[EAM (force field)] Cu5Ag3 in I4/mmm: bulk modulus B = 143 GPa